Formula  Space group  System  Functional  Remark  Result  experiment
AgH2I4Rb  I222  -  r2SCAN meta-GGA  -  lowest optical phonon at the zone centre (negative if imaginary) 20.45 cm⁻¹; mean electronic relative permittivity 3.717; long-wavelength refractive index (mean over directions) 1.928  -
Ag2TiSeTe2  Cmc21  -  PET-OMat-S (machine-learned potential)  -  shear modulus (Hill average) 8.07 GPa; Young's modulus (Hill average) 22.62 GPa; Poisson's ratio (Hill average) 0.402; longitudinal speed of sound in a polycrystal 2.986 km/s; transverse speed of sound in a polycrystal 1.210 km/s; elastic Debye temperature 131.2 K  -
ordered Hg0.4Zn0.6S0.4Te0.6  R3m  (10-10) biaxial strain, ε = +1%  SG4  -  energy relative to the unstrained cell 1.136 meV/atom; mean in-plane stress, positive in tension 0.769 GPa  -
β-Sn  -  (100) plane strained biaxially by +1.6%, remaining dimensions unchanged  DFT-LDA  -  density of states within about 0.2 eV of the Fermi level 0.459 states/eV per atom; mean Fermi velocity 12.82 10⁵ m/s; energy relative to the unstrained cell 5.129 meV/atom; mean in-plane stress, positive in tension 1.913 GPa  -
AuCaLi  Imm2  -  HSE06 hybrid DFT  without LO-TO splitting  highest zone-center phonon 360 cm⁻¹  -
CdCl3Fr  Pm-3m  shear strain of +1.5% between the [110] and [001] directions  PET-MAD-S 1.6+D3(BJ) (machine-learned potential)  -  energy relative to the unstrained cell 0.364 meV/atom; shear stress 0.254 GPa  -
SiH3I  Pmn21  at 1.5 GPa  rVV10  without LO-TO splitting  highest zone-center phonon 2209 cm⁻¹  -
ordered GaAs0.25P0.25Sb0.5  I-4  -  r2SCAN meta-GGA  without LO-TO splitting  highest zone-center phonon 341 cm⁻¹  -
Al2Y  P6/mmm  (0001) biaxial strain, ε = +2%  r2SCAN meta-GGA  -  lattice constant a 4.605 Å; lattice constant c 3.495 Å; density 3.696 g/cm³; mean distance to the nearest neighbour 2.833 Å; shortest distance from Y to its first shell of neighbours 3.182 Å; longest distance from Y to its first shell of neighbours 3.495 Å  unstrained Al2Y (Fd-3m): density = 3.933 g/cm³ (X-ray density)
N2TeZr2  P63/mmc  -  HSE06 hybrid DFT  -  lowest optical phonon at the zone centre (negative if imaginary) 69.41 cm⁻¹  -
Cd2Y  Fd-3m  -  HISS+SOC  -  computed band gap 0.00 eV  -
Cs4RbCuO2Te  P4/mmm  -  GGA-PBEsol  -  computed smallest direct gap 0.757 eV  -